rev-vdW-DF2 run on (101)-oriented alpha-cristobalite SiO2 with 4.9 Q3 Si-OH surface sites per nm², band of the Si-O stretch of O bonded to Hf and Si (mixed with the Hf-O stretch of O bonded to Hf and Si; one mode per cell) at the reacting site after the step O-HfCl3* + MeOH → O-HfCl2(OMe)* + HCl (earlier: HfCl4 binds at O-H and loses Cl as HCl), 1.6 nm² surface cell (remark: the product may have lower forms) finished: mean length of the stretching bonds = 1.623 Å
rev-vdW-DF2 on r²SCAN+rVV10 geometries run on glassy GeO2, reaction Ge-O + HCl → Ge-Cl + H-O of one molecule with one Ge-O bond, average of 3 typical bonds (remark: barely checked against measurements; a learned potential made the glass; probably about 0.2 eV too low, to judge by coupled cluster on molecules; at some sites the attacked bond doesn't fully break; a higher saddle may lie on the way; at some sites a higher saddle may lie on the way) finished: transition-state energy (relative to the free gas and the empty glass) = 0.67 eV, activation barrier (from the molecule's lowest state beside the bond) = 0.90 eV
r2SCAN run on NbB2 [P6/mmm], Sn migration by the vacancy mechanism, on Nb's site, paired with a vacancy of Nb (remark: not checked against measurements; the ideal crystal is unstable in this method) finished: solute-vacancy binding energy (positive if they attract) = 0.45 eV
optB88-vdW//rev-vdW-DF2 run on reaction HfCp(NH)Cl3* + H* → HfCp(NH)Cl2* + HCl* on Hf/N-terminated HfN(100) (remark: the same calculation in rev-vdW-DF2 missed its lab check; only an estimate, as no saddle converged; a reactant or product has no intact minimum) finished: activation barrier from the separately adsorbed reactants = 3.57 eV
r2SCAN run on excess Ta atom dissolved in fluorosilicate glass (SiOF) at 7% F, charge state q = +2, lowest-energy site per supercell, averaged over supercells (remark: this method missed its lab check; the glass is a bond-switching model) finished: distance from Ta to its nearest atom = 1.83 Å
HSE06 ΔSCF run on a-Al2O3/β-Ga2O3(-201), O atom (bonded to 3 Al at 1.77 to 1.83 Å; 3.6 Å from the defect's centre; 1.0 Å into the amorphous Al2O3 from the interface) at interstitial H (charge -1; 1.1 Å into the amorphous Al2O3 from the interface) in a stack (remark: atoms' shifts narrowly missed their lab check; one small model of the interface; the glass has partly ordered; includes this model's interface dipole) finished: core-level O 1s binding-energy shift (relative to the mean line inside the β-Ga2O3 without the defect) = -0.61 eV
r2SCAN run on AlAs [F-43m], in shear on (111) along [-1-12], other stresses relaxed finished: volume change (at 1.4% shear strain) = 0.0 %, volume change (at 3.5% shear strain) = 0.0 %, volume change (at 7% shear strain) = -0.1 %, volume change (at 10.5% shear strain) = -0.2 %, volume change (at 14% shear strain) = -0.4 %, volume change (at 17.5% shear strain) = -0.6 %
RPBE//r²SCAN+rVV10 run on adsorbate-free GaSb(110), reaction Be (adatom) + Ga (top layer) → Be (top layer) + Ga (adatom) (incorporation of an adatom), 1.58 nm² supercell (remark: not checked against measurements; includes a rearrangement of the surface) finished: incorporation energy (negative if favourable) = -0.95 eV
RPBE//rev-vdW-DF2 run on decomposition of surface-bound CH2OH to surface-bound CHOH and hydrogen adatom on Rh(100) finished: activation barrier from the adsorbed reactant = 0.25 eV
HSE06-D3(BJ)//r²SCAN+rVV10 run on hydroxylated bixbyite In2O3(111) with 3.4 bridging OH/nm², reaction O-In(NMe2)2* + H2O → O-In(NMe2)(OH)* + HNMe2 (co-reactant's ligand exchange; following O-H* + In(NMe2)3 → O-In(NMe2)2* + HNMe2; the grafted In is bonded to two O of the surface), 1.78 nm² supercell (remark: not checked against measurements) finished: adsorption energy before reaction (negative if bound) = -1.22 eV, reaction energy (from the separated reactants to the separated products) = -0.03 eV, reaction energy (from the separated reactants to the separated products, at the best site found) = -0.09 eV, reaction energy (from the separated reactants to the adsorbed products, before desorption) = -0.80 eV, desorption energy of the gaseous product = 0.78 eV
r2SCAN run on platinum dialuminide [Fm-3m], interstitial chlorine diffusion, Cl on a Pt site with the Pt atom pushed out at rest, highest saddle for 3D diffusion, Cl coordinated by 2 Al and 2 Pt, host Al displaced from lattice sites finished: Bader charge of Cl = -0.86 e, Bader volume of Cl = 19.0 Å³
LAK on r²SCAN geometries run on amorphous In-Zn oxide (In:Zn = 2:1), Zn atom (bonded to 4 O; 3.81 Å from the defect) at an O vacancy (charge +2; the missing O was bonded to 3 In and 1 Zn; nearest metals In at 2.0 Å, Zn at 2.4 Å, In at 2.5 Å, In at 2.6 Å and Zn at 3.2 Å) (remark: such values missed their lab check; a learned potential made the glass) finished: quadrupole coupling C_Q of ⁶⁷Zn = -21.1 MHz
r2SCAN run on amorphous gallium zinc oxide with an atomic Ga:Zn ratio of 1:2, O atom (bonded to 1 Ga and 3 Zn; 3.27 Å from the defect) at interstitial H (charge -1; as a hydroxyl; nearest metals Zn at 2.2 Å, Zn at 2.4 Å, Zn at 2.5 Å, Zn at 2.6 Å and Zn at 2.7 Å) (remark: not checked against measurements; a learned potential made the glass; metals trap two of the electrons, and in HSE06 such forms are almost never as stable as charge +1; includes a lasting rearrangement of the glass; without the cell's charged background, about 0.2 eV higher per unit of positive charge; with the core hole its sign may differ) finished: initial-state O 1s binding-energy shift (relative to its element's mean in the defect-free film) = 0.15 eV, initial-state O 1s binding-energy shift (relative to the same atom without the defect) = -0.29 eV
HISS run on Si dangling bond (Ge, O, Si back bonds) near the interface in HfO2/SiO2/Si0.5Ge0.5(001) strained to match Si, 0.7 Å into the Si0.5Ge0.5 from interface 1, the upper (001) face of Si0.5Ge0.5 against SiO2, total charge 0, reaction: among the atoms of Si• + H2S, a step that breaks Ge-Si, Hf-S and S-H and forms Si-H and Si-S (remark: one path at one site in one model; a more direct path may be much lower; not checked against measurements) finished: forward barrier = 2.01 eV, reverse barrier = 1.81 eV
HSE06 (partly with r²SCAN force constants) + T-matrix and Boltzmann transport run on beta-silicon nitride, iron interstitial (Fe_{i}), charge state 0, 2 unpaired spins, defect concentration 1e20 cm⁻³, at 300 K in the relaxation time approximation (remark: the same calculation in r2SCAN missed its lab check; leaves out scattering by the defect's spin or reorientation; may not be converged in the phonon mesh; this method makes the pure crystal's conductivity far too high) finished: phonon frequency (below which 50% of the heat is carried) = 5.2 THz, phonon mean free path (below which 50% of the heat is carried) = 180 nm
PBE0-D3(BJ)//ωB97X-D3(BJ) run on reaction of SiHClF2 with HF to form SiHF3 and HCl in the gas phase (remark: the same calculation in ωB97M-V missed its lab check on activation energies) finished: activation enthalpy at 298 K (from separated reactants, singlet path) = 91.7 kJ/mol
r²SCAN ΔSCF on r²SCAN+rVV10 geometries run on pristine (-111) facet of m-HfO2, O atom (bonded to C, and to Hf of the surface) of intact adsorbed EtCOOH, θ = 0.76 nm⁻² (remark: its lab check passed, but had no case like this; at best metastable, as a reacted form is lower; a bond of the surface opens) finished: core-level O 1s binding energy (from the vacuum level of the adsorbate-free surface, calibrated to one measured line) = 536.42 eV, core-level O 1s binding-energy shift (relative to the substrate's own line) = 0.94 eV, initial-state part of the O 1s shift (relative to the substrate's own line) = -0.04 eV, final-state (screening) part of the O 1s shift (relative to the substrate's own line) = 0.98 eV
ωB97M-V//ωB97X-D3(BJ) (ωB97X-V for some structures) run on the gas-phase ligand exchange MoCp(CO)2(NO) + Al(CH3)3 → Mo(CH3)(CO)2(NO) + Al(CH3)2Cp finished: Eckart tunneling factor at the highest transition state (100 °C) = 1, Eckart tunneling factor at the highest transition state (200 °C) = 1, Eckart tunneling factor at the highest transition state (300 °C) = 1, Eckart tunneling factor at the highest transition state (400 °C) = 1
HSE06 on r²SCAN+rVV10 geometries run on one-monolayer-thick NbOI2 nanosheet adopting the NbOI2 structure type, +4% uniaxial strain along the metal-oxygen chain direction with the perpendicular axis clamped, polar-start relaxation (remark: not checked against measurements) finished: in-plane 2D polarization = 205 pC/m, effective charge of a metal atom over its polar displacement = 8.0 e
harmonic transition-state theory on r²SCAN+rVV10//rev-vdW-DF2 run on reaction Ti(N(CH3)2)3(Cp)* + H* → Ti(N(CH3)2)2(Cp)* + HN(CH3)2* on Si/Ti-terminated C54-TiSi2(131) (axes a < b < c) (remark: the same calculation in rev-vdW-DF2 missed its lab check on barriers; only an estimate, as no saddle converged) finished: log10 of the backward rate constant in s⁻¹ (300 °C, per site at unit coverages) = -16.2
LAK ΔSCF on r²SCAN geometries run on a-In–Ga–Zn–O with cation ratio In:Ga:Zn = 3:1:2, O atom (neighbours Ga at 1.90 Å (which has 4 O), Zn at 2.06 Å (4 O), In at 2.10 Å (6 O), In at 2.45 Å (6 O); 3.74 Å from the defect) at interstitial H (charge -1; as H on metal; nearest metals Zn at 1.7 Å, In at 1.8 Å, In at 2.8 Å, In at 2.8 Å and Ga at 3.4 Å) (remark: not checked against measurements; a learned potential made the glass; usually not the lowest form at this charge; without the cell's charged background, about 0.2 eV higher per unit of positive charge) finished: core-level O 1s binding-energy shift (relative to its element's mean in the defect-free film) = -0.26 eV
BEEF-vdW on rev-vdW-DF2 geometries run on bare (10-10)-oriented AlN surface, ordered monolayer of the phosphonic acid C12H11O3P (R-PO(OH)2 → RPO3H* + H*, R = biphenyl-4-yl, H* on a surface anion), surface density 3.24 molecules per nm², 1 in each cell (remark: not checked against measurements; protons moved, so the layer isn't quite the equation's product) finished: reaction energy per molecule (from the uncoated surface and the gas, negative if favourable) = -6.78 eV
rev-vdW-DF2 run on 1T-HfS2-monolayer-supported Nb4 cluster, most stable configuration found, no reaction with the surface (remark: the same calculation in r2SCAN+rVV10 missed its lab check; rests on an intact structure that is metastable against reacting with the surface; the program warned about an electronic state) finished: binding energy per atom against free atoms (positive if bound) = 5.54 eV
DD-PBE0 on HSE06 geometries run on zincblende SiGe, iron-on-silicon substitution (Fe_{Si}), an ordered alloy, charge -2, spin 2, about Td symmetry, nucleus: Ge with 4 Si at 2.39 to 2.40 Å, 9.92 Å from the atom with the most spin, mean of 12 alike (remark: the isotropic part lacks core polarization) finished: isotropic ⁷³Ge hyperfine coupling a = 1.16 MHz, axial ⁷³Ge hyperfine coupling b (A∥ = a + 2b) = -0.08 MHz
TASK run on As_Ga near the Al2O3/In0.5Ga0.5As(001) heterointerface on the cation-terminated face, In0.5Ga0.5As side of interface 1 (upper cation-terminated (001) face, against Al2O3), 0.6 Å deep, coordinated by 2 As + 2 O (remark: one site in one model; shallow levels aren't counted) finished: stable charge across the gap of In0.5Ga0.5As = 0.00 e
HISS run on O-vacancy center near the dielectric/semiconductor interface of HfO2/SiO2/s-Si0.75Ge0.25(001) (strained to Si), 0.3 Å into the Si0.75Ge0.25 from interface 1, the upper (001) face of Si0.75Ge0.25 against SiO2, total charge 0, reaction: Si-Si + NH3 → Si-NH2 + H-Si (remark: one path at one site in one model; the molecule starts bonded to another atom; not checked against measurements) finished: forward barrier = 4.03 eV, reaction energy (final less initial state) = 2.48 eV
r2SCAN run on amorphous indium zinc oxide with an atomic In:Zn ratio of 5:1, O atom (bonded to 3 In and 1 Zn; 2.76 Å from the defect) at interstitial H (charge -1; as a hydroxyl; nearest metals In at 2.6 Å, In at 2.8 Å, In at 2.8 Å, In at 2.8 Å and In at 2.8 Å) (remark: such values missed their lab check; a learned potential made the glass; it may ionize in a larger cell; metals trap two of the electrons, and in HSE06 such forms are almost never as stable as charge +1; includes a lasting rearrangement of the glass) finished: quadrupole coupling C_Q of ¹⁷O = -2.27 MHz, field-gradient asymmetry η = 0.77
r²SCAN+rVV10 with HSE06 band edges run on rock-salt PbSe [Fm-3m], C on Pb's site, in the growth that favours it most, with chemical potentials relative to the elements of 0 eV for C and -1.33 eV for Pb (remark: a lower state may be missing; not checked against measurements) finished: formation energy with Fermi level at valence band top (charge +1) = 3.96 eV
LC-ωPBE-D3(BJ)/SMD//B3LYP-D4 run on aqueous Si(OSiH3)F2-OSiH3 + F⁻ reaction (Si–O cleavage, SiO2 cluster model), with 4 extra explicit water molecules and 1 M etchant, via an associative route (remark: this method missed its lab check) finished: Gibbs energy of the reactant complex relative to the separated reactants (25 °C) = 21.4 kJ/mol, Gibbs energy of the first transition state relative to the separated reactants (Si-F forms, 25 °C) = 22.4 kJ/mol, Gibbs energy of the first intermediate relative to the separated reactants (adduct, 25 °C) = -4.2 kJ/mol, Gibbs energy of the second transition state relative to the separated reactants (Si-O forms, 25 °C) = 19.7 kJ/mol, Gibbs energy of the second intermediate relative to the separated reactants (adduct, 25 °C) = 6.4 kJ/mol, Gibbs energy of the third transition state relative to the separated reactants (3 H transfers, 25 °C) = 40.8 kJ/mol
HSE06 run on β-Ga2O3 [C2/m], Fe on Ga's site next to interstitial H, on the Ga site with 6 O neighbours at a mean 2.00 Å, net spin 4 μB at charge +2 and 5 μB at charge +1 (remark: the pair isn't bound at some charges; the host also self-traps holes; such barriers missed their lab check, and real ones can be far lower) finished: classical capture barrier from the configuration-coordinate curves (hole capture at charge +1) = 0.13 eV
HSE06 ΔSCF on r²SCAN+rVV10 geometries run on bare 4H-SiC(11-20), B atom (in BCl2; bonded to 2 Cl, and to C of the surface) of reacted BCl3 (split into BCl2 (on C and Si) and Cl (on Si)), coverage 0.93 per nm² (remark: not checked against measurements; other products may be lower; less sure, as electrons probably drifted into a level that the hole pulls down) finished: core-level B 1s binding-energy shift (relative to B bonded to 3 Cl in gaseous BCl3) = -2.75 eV
harmonic transition-state theory on rev-vdW-DF2 run on reaction RhF6* → RhF5* + F* on Si-terminated MnP-type RhSi(011) (axes b < a < c) precovered with 10.1 F per nm², supercell area of 1.58 nm² (remark: this method missed its lab check on clean surfaces' barriers; the surface itself rearranges; it may split as it lands; the layer has a lower arrangement that the search missed; the saddle has no imaginary mode on a rigid slab; a structure isn't fully relaxed; the layer rearranges into a higher form than its reference, and a lower one may exist; may include a further rebuilding of the surface; may be too fast, as any rise to the separated fragments isn't counted) finished: log10 of the forward rate constant in s⁻¹ (200 °C) = 9.8, log10 of the forward rate constant in s⁻¹ (300 °C) = 10.4, log10 of the forward rate constant in s⁻¹ (400 °C) = 10.9